Simulation summary

amorphous InGaZnO4 generated with a cooling rate of 270 K/ps, Ga atom (bonded to 5 O at 1.82 to 2.12 Å), melt-quench model no. 3, without defects | DFT (r2SCAN) (remark: such values missed their lab check; a learned potential made the glass; the sign means little, as η is near 1) | ⁷¹Ga quadrupolar coupling constant C_Q: 23.8 MHz | electric-field-gradient (EFG) asymmetry η: 0.91